Simulation summary

Within DFT-r2SCAN, a (011)-oriented surface of niobium vanadium oxide NbVO<sub>5</sub> (Pnma, no. 62) is found to have a surface energy per unit area of 0.54 J/m2.
Within DFT-r2SCAN, the thorium osmium carbide Th<sub>3</sub>OsC<sub>3</sub> (P4/mmm, no. 123) is found to have a bulk elastic modulus of 153 GPa.
Zr2Ni17 (R-3m) was studied in DFT-r2SCAN, where its bulk elastic modulus equals 205 GPa.
Ti3Mn (Immm) was studied in DFT-r2SCAN, where its crystal density equals 5.44 g/cm³, its energy above the lowest-energy combination of other phases equals 2 meV atom⁻¹, its crystal binding energy relative to isolated atoms equals 4.38 eV per atom and its total density of states (TDOS) at E<sub>F</sub> equals 0.66 per eV per atom.
Ba2LuNbO6 (Fm-3m) was studied in DFT-r2SCAN, where its high-frequency dielectric constant ε<sub>∞</sub> (r2SCAN) equals 4.54.
Within DFT-r2SCAN, the nickel palladium silicide NiPdSi (P4/nmm, no. 129) is found to have a net spin moment of 0.00 μB/atom.
Within DFT-r2SCAN, Ca<sub>5</sub>Al<sub>2</sub>Bi<sub>6</sub> intermetallic (Pbam, no. 55) is found to have a mean atomic volume of 31.0 Å3/atom.
Within derived from r2SCAN and from AFQMC on cohesion (with the RPA's size correction), Zn<sub>2</sub>AlO<sub>2</sub>N (Cmc2<sub>1</sub>, no. 36) is found to have a cohesive energy density from auxiliary-field quantum Monte Carlo of 0.401 eV/Å³.